DFT results

lead calcium titanium oxide (PbCaTi2O6) (R3m), biaxial ε_∥ = -3%, (0001) plane
functional: PET-MAD-S 1.6 (machine-learned potential)
total energy per atom referenced to zero strain: 23.53 meV per atom
mean biaxial stress (tension positive): -10.97 GPa

Ni2Cu3Al5 (P4/mmm), +3% shear strain between [001] and [100]
functional: PBEsol
electronic DOS in a window of about ±0.2 eV centered on the Fermi energy: 0.227 states/eV per atom

cadmium copper oxide (CdCu3O4) (P3m1)
functional: PBE
average volume per atom: 12.8 A^3/atom

antifluorite Rh2P, fixed Rh2As cell
functional: LDA
electronic DOS in a window of about ±0.2 eV centered on the Fermi energy: 0.374 states/eV per atom
Fermi velocity averaged over the Fermi surface: 7.560 10⁵ m/s

NbP (I41md)
functional: PBEsol
wavenumber of the lowest-lying optical phonon at the Brillouin zone centre (negative if imaginary): 187.8 cm-1

cerium lead copper oxide (CePbCuO4) (I4mm)
functional: r2SCAN
average volume per atom: 14.5 A^3/atom

W2MoSi6 (C222), +1% biaxial strain in the (001) plane
functional: PBEsol
longest center-to-vertex distance in the W coordination polyhedron: 2.689 Å
out-of-plane strain ε_⊥ for the (001) orientation: -0.624 %

AlBNP (P3m1)
functional: TPSS
electronic DOS in a window of about ±0.2 eV centered on the Fermi energy: 0.203 states/eV per atom

intermetallic PdAuAg2 (Pmm2), under biaxial strain of -3% in the (001) plane, other dimensions fixed
functional: PET-MAD-S 1.6 (machine-learned potential)
total energy per atom referenced to zero strain: 26.81 meV per atom
mean biaxial stress (tension positive): -9.238 GPa

molybdenum chloride (MoCl6) (Im-3m)
functional: LDA
remark: doubtful: it includes the strain energy of another functional's geometry
formation enthalpy: -0.91 eV per atom

iridium palladium nickel silicide (IrPdNi2Si4) (Pm), biaxial ε_∥ = -2%, (010) plane
functional: SCAN
electronic DOS in a window of about ±0.2 eV centered on the Fermi energy: 0.268 states/eV per atom

InGe2SbS5, two-dimensional structure, isotropic in-plane strain of +3.6%
functional: LDA
remark: doubtful
E_vac − E_CBM: 5.39 eV

Ag4PdNiSn2 (P-4m2)
functional: PET-OMat-S (machine-learned potential)
remark: doubtful: it relaxed to a cell whose proportions differ from the given one's by over 8%
elastic tensor component C44: 37.46 GPa

Ga3AsSb2 (I-4m2), -3% biaxial strain in the (001) plane
functional: LDA
remark: doubtful
total energy per atom referenced to zero strain: 15.62 meV per atom

Sn2SSe (R-3m)
functional: SevenNet-0 (machine-learned potential)
formation enthalpy: -0.42 eV per atom

ordered In0.5Sc0.5N (R3m)
functional: PET-MAD-S 1.6+D3(BJ) (machine-learned potential)
elastic tensor component C44: 38.11 GPa
Hill-averaged Poisson ratio: 0.345
longitudinal wave velocity of the polycrystalline aggregate: 6.222 km/s
v_t (polycrystal): 3.027 km/s
Debye temperature from elastic wave velocities: 411.2 K